With r2SCAN meta-GGA, we obtain for a (100)-oriented surface of Ag1 Ba1 Na1 Se4 Sn1 (space group I4̄, no. 82) (thickness t = 7.4 Å) an E_surf of 0.27 J/m². Calculations on a (0001)-oriented surface of Cu3 Mg1 Ni2 (space group R3̄m, no. 166) (thickness t = 12.5 Å) with BEEF-vdW (remark: doubtful: it includes the strain energy of another functional's geometry) yield an E_surf of 1.10 J/m².